Computed values

Compound, Space group, Case, Theory, Remark, Result
TaW3S5Se3, No. 156, -, r2SCAN+rVV10+SOC, -, electronic density of states near the Fermi level (within about 0.4 eV) 0.179 states/eV per atom
MnAu2, No. 62, "Mo-for-Mn substitution, 1 out of 8", r²SCAN, -, electronic density of states near the Fermi level (within about 0.4 eV) 0.405 states/eV per atom; spin polarisation in the vicinity of the Fermi level 5.86 %; net spin magnetisation per cell 1.827 Bohr magnetons; largest local magnetic moment (spin contribution) 4.169 Bohr magnetons
FeAlGe, No. 131, "Ga-for-Al substitution, with 12.5% gallium", TM, -, electronic density of states near the Fermi level (within about 0.4 eV) 0.666 states/eV per atom
CuAu-type NbIr, -, "Ag-for-Ir substitution, 1 out of 16", HSEsol, -, electronic density of states near the Fermi level (within about 0.4 eV) 0.573 states/eV per atom
Ca2AuZn4Si3, No. 115, "neutral Au self-interstitial, simulation box of 30 atoms", HSE06, -, electronic density of states near the Fermi level (within about 0.4 eV) 0.180 states/eV per atom
Zr7C2N5, No. 12, "neutral N vacancy (site 1 of 3), simulation box of 42 atoms", HSE06, -, electronic density of states near the Fermi level (within about 0.4 eV) 0.221 states/eV per atom
Ti3AgS6, No. 163, "neutral Ti self-interstitial, simulation box of 40 atoms", r2SCAN+SOC, -, electronic density of states near the Fermi level (within about 0.4 eV) 0.566 states/eV per atom
NbSnS3Se, No. 156, "N-for-S substitution (site 6 of 6), 1 out of 18", HSE06+D3(BJ), -, electronic density of states near the Fermi level (within about 0.4 eV) 0.267 states/eV per atom
Yb2Pd2In, No. 127, "Cd-for-In substitution, 1 out of 6", r²SCAN, "doubtful: the average over energy may be far from the value at the Fermi level itself, and can even change the other way", electronic density of states near the Fermi level (within about 0.4 eV) 5.165 states/eV per atom
InN, I4/mmm, "neutral N vacancy, under -2.4% of biaxial strain in the (001) plane, 32-atom cell", LDA, -, electronic density of states near the Fermi level (within about 0.4 eV) 0.126 states/eV per atom
FeIr4ZnGa2, No. 123, -, r²SCAN, "doubtful: the average over energy may be far from the value at the Fermi level itself, and can even change the other way", electronic density of states near the Fermi level (within about 0.4 eV) 0.202 states/eV per atom; spin polarisation in the vicinity of the Fermi level 13.24 %
BaPdCuSb2, No. 129, "neutral C interstitial, simulation box of 30 atoms", r²SCAN, -, electronic density of states near the Fermi level (within about 0.4 eV) 0.389 states/eV per atom